[r²SCAN] pyrochlore lutetium dititanate (space group #227), -0.5% [001] uniaxial strain: average electronic part of the relative permittivity = 5.474, isotropically averaged refractive index n(λ → ∞) = 2.340, linear birefringence (e-ray index minus o-ray index) = -0.006
[r²SCAN+D4] silicon(IV) oxide (space group #5), ε = +1.5% along [100], all other strain components zero: average electronic part of the relative permittivity = 1.968, isotropically averaged refractive index n(λ → ∞) = 1.403; vs experimental value: unstrained SiO2 (phase not stated): electronic permittivity 2.3 (square of refractive index); unstrained SiO2 (α-quartz, P3121): refractive index 1.5442 (at 589.2 nm)
[GGA-PBEsol] Ca2PtSe (space group #166) (remark: doubtful): average electronic part of the relative permittivity = 10.55, isotropic average of the lattice thermal conductivity tensor at 300 K = 2.124 W m⁻¹ K⁻¹, phonon thermal conductivity perpendicular to the c-axis at 300 K = 1.992 W m⁻¹ K⁻¹, lattice contribution to the c-axis thermal conductivity at 300 K = 2.388 W m⁻¹ K⁻¹, direction-averaged lattice contribution to the thermal conductivity at 300 K with every element isotopically pure = 2.141 W m⁻¹ K⁻¹, isotropically averaged refractive index n(λ → ∞) = 3.247
[GGA-PBEsol] BaCaBeN2 (space group Cmcm) (remark: doubtful): average electronic part of the relative permittivity = 6.332, isotropically averaged refractive index n(λ → ∞) = 2.516
[r²SCAN+D3(BJ)] Na2BaSnO4 (space group #121): average electronic part of the relative permittivity = 3.284, isotropically averaged refractive index n(λ → ∞) = 1.812, linear birefringence (e-ray index minus o-ray index) = 0.017
[AK13] NaCd2AlS4 (space group #121), in the AgCd2AlS4 lattice: average electronic part of the relative permittivity = 3.916, isotropically averaged refractive index n(λ → ∞) = 1.979, linear birefringence (e-ray index minus o-ray index) = 0.014
[r²SCAN+D3(BJ)] RbKZnO2 (space group #107): average electronic part of the relative permittivity = 2.793, isotropically averaged refractive index n(λ → ∞) = 1.671, linear birefringence (e-ray index minus o-ray index) = 0.111
[GGA-PBEsol] KAgAlGaS4 (space group I-4): average electronic part of the relative permittivity = 5.439, isotropically averaged refractive index n(λ → ∞) = 2.332